Simulation summary

Task: estimate the HSE06 result for In<sub>2</sub>CaBaAsP (C2/m) (remark: doubtful).
Answer: electron band mass 0.18 mₑ